DFT results

| Formula | Space group | System | Functional | Remark | Result |
|---|---|---|---|---|---|
| Cu6InO8Cl | Fm-3m | neutral B interstitial, 32-atom cell, from the pure elements | hybrid DFT (HSE06) | doubtful: it includes the strain energy of another functional's geometry | E_f -3.73 eV |
| tetragonal ordered Hf0.8Zr0.2Fe(1 0 1) surface | No. 123 | t_film = 9.1 Å | DFT (PBEsol) | - | surface formation energy 2.91 J m⁻² |
| orthorhombic In2Al5AsSb6 | No. 44 | neutral As_In center (next to 2 As and 2 Sb), supercell of 28 atoms | DD-r2SCANH | - | calculated max. energy gap near EF 0.597 eV; calculated energy separation between the highest filled and lowest empty states 0.597 eV |
| rhombohedral ordered In0.8Ga0.2N | No. 160 | neutral V_N center (site 1 of 5), supercell of 30 atoms | DFT (LDA) | doubtful | net μ_spin per cell 0.000 Bohr magnetons; maximum local spin moment 0.000 Bohr magnetons |